Formula	Space group	System	Theory	Volume per atom [Å3/atom]
Cd4ZnTe5	I-4m2	-	PET-OMat-S+D3(BJ) (machine-learned potential)	33.3
AgCu2SbTe4	I-42m	+1.5% biaxial strain in the (110) plane	r²SCAN	30.1
Al2 Sn1 Te1	No. 122	-	PET-MAD-S 1.6 (machine-learned potential)	30.2
Ag1 Ca1 Mg1 Y1	No. 216	-	HSE	26.8
Ga1 In1 N4 Sc1 Y1	No. 6	-	r2SCAN+D3(BJ)	14.7
W2S3O3	C2/m	-	r²SCAN	21.1
Ca2 La4 Pd5 Pt1	No. 139	-	GGA-PBEsol	22.9
Mg2 Sn1 Te4 Tl2	No. 12	-	GGA-PBEsol	31.9